RhNaCs2F6 [Fm-3m] | WC | ΔE_f -2.64 eV atom⁻¹